DFT results

Crystal  Case  Theory  Remark  Result
complexation equilibrium [Pt(H2O)4]²⁺ + C6H4N3⁻ ⇌ [Pt(C6H5N3)(OH)(H2O)2]⁺ + H2O in water  ligand, in any protonation state: benzotriazole  PBE0-D3(BJ)/SMD//B3LYP-D4 with 12 explicit outer waters  the same calculation in ωB97M-V/SMD missed its lab check; the method's mean absolute error on like measurements is 2.2 log units  log10 of the binding constant at 25 °C 15.3
CO2 adsorbate on 4H-SiC(0001) with a complete Si–H termination layer  intact molecule, surface coverage 1.02 nm^-2  ωB97M-V//r²SCAN+rVV10  not checked against measurements  adsorption energy (negative if bound) -0.15 eV
gaseous SiH2(AsH3)  name: (arsine)dihydridosilicon  binary-encounter-Bethe (BEB) theory on Hartree-Fock orbitals with an ωB97M-V threshold  not checked against measurements  total electron-impact ionization cross section at 10 eV 0.738 Å²; total electron-impact ionization cross section at 12 eV 1.50 Å²; total electron-impact ionization cross section at 15 eV 3.05 Å²; total electron-impact ionization cross section at 20 eV 5.56 Å²; total electron-impact ionization cross section at 30 eV 8.50 Å²; total electron-impact ionization cross section at 50 eV 10.0 Å²
bare amorphous InGaZnO4  surface O atom (bonded to H, Ga and In; donating an H bond to O; 0.3 Å below the adsorbate-free surface's top heavy atom) beside reacted HCl (split into Cl (on Zn) and H (on O)), coverage 0.86 per nm²  r²SCAN+rVV10  one small patch, and a learned potential made the glass; other products may be lower  bond length O-H 0.98 Å; bond length O-Ga 1.90 Å; bond length O-In 2.13 Å; hydrogen-bond length from H to its acceptor (donated to O) 2.01 Å